At the DFT-r2SCAN level, ScTaW2C4 in P63mc shows a shear modulus G of 215 GPa and an E of 524 GPa. According to DFT-r2SCAN, TcSn16Zr7O48 in P-31m has a shear modulus G of 102 GPa and an E of 263 GPa. At the r2SCAN+U level, Rh2Ni5O8 in P-1 shows a shear modulus G of 85 GPa and an E of 221 GPa. At the DFT-r2SCAN level, InPt in P63/mmc shows a shear modulus G of 33 GPa and an E of 92 GPa. At the r2SCAN+rVV10 level, Sc4AsSe3 in I4/mmm shows a shear modulus G of 54 GPa and an E of 134 GPa. At the r2SCAN+rVV10 level, LiAl5Sb4Te2 in Cm shows a shear modulus G of 25 GPa and an E of 63 GPa. According to DFT-r2SCAN, BiTlGe2O6 in P-1 has a shear modulus G of 18 GPa and an E of 46 GPa. According to DFT (LDA), In2WO6 in P42/mnm has a shear modulus G of 74 GPa and an E of 199 GPa.